Calculated properties

When an ordered monolayer of the carboxylic acid C12H24O2 (R-COOH → RCOO* + ½ H2, R = undecyl) on (111) face of bare platinum (4.28 × 10¹⁴ molecules/cm², 2 per cell) is calculated with optB88-vdW on rev-vdW-DF2 geometries (remark: not checked against measurements), the monolayer formation energy per molecule from the uncoated substrate and the vapor (negative values favorable) is -1.50 eV.